DFT results

Task: estimate the HSE06+D3(BJ) result for TiSnTaSe6 (P3m1) (-1% biaxial strain in the (10-10) plane).
Answer: atomic volume 21.4 Å3/atom

Task: estimate the PET-OMat-S (machine-learned potential) result for orthorhombic rubidium beryllium chloride (RbBeCl3) (Cmc21, #36) (uniaxial [001] strain of +1.6%).
Answer: atomic volume 29.5 Å3/atom

Q: What does r2SCAN give for orthorhombic rhodium gallium sulfide (RhGaS) (Pmn21, #31) (uniaxial [010] strain of +2%)?
A: The atomic volume is 16.3 Å3/atom.

Task: estimate the HSE06 result for tetragonal BSi2P (I-42d, #122) (at a pressure of 4 GPa).
Answer: atomic volume 14.7 Å3/atom

Q: What does LDA give for C2BiSbO6 (R3m)?
A: The atomic volume is 12.4 Å3/atom.

Task: estimate the r2SCAN result for tetragonal K2MgGeS4 (I-42m, #121).
Answer: atomic volume 23.9 Å3/atom

Task: estimate the MACE-MPA-0 (machine-learned potential) result for trigonal intermetallic IrNiCu (P3m1, #156).
Answer: atomic volume 12.7 Å3/atom

Task: estimate the r2SCAN result for K4OBrI (I4mm).
Answer: atomic volume 33.0 Å3/atom

Task: estimate the r²SCAN+D3(BJ) result for trigonal Sr2TeI2 (P-3m1, #164).
Answer: atomic volume 42.2 Å3/atom

Q: What does r2SCAN give for Ga4PAsSb2 (R3m) (at 6 GPa)?
A: The atomic volume is 23.2 Å3/atom.

Q: What does rVV10 give for monoclinic Ge2STe2Se (Cm, #8)?
A: The atomic volume is 31.8 Å3/atom.

Q: What does TM give for rhombohedral chromium boride (CrB3) (R-3m, #166)?
A: The atomic volume is 7.8 Å3/atom.

Task: estimate the MACE-MPA-0 (machine-learned potential) result for rhombohedral scandium cadmium aluminum oxide (ScCd3AlO6) (R3m, #160) (at a pressure of 12 GPa).
Answer: atomic volume 12.7 Å3/atom

Q: What does PET-OMat-S (machine-learned potential) give for rhombohedral SnGe2C (R3m, #160) (at a pressure of 4 GPa)?
A: The atomic volume is 19.1 Å3/atom.

Task: estimate the r2SCAN result for Al2CO (I-42d) (-2% uniaxial strain along [100]).
Answer: atomic volume 11.1 Å3/atom

Q: What does PBEsol give for rhombohedral Hg4Se3Te (R3m, #160)?
A: The atomic volume is 30.2 Å3/atom.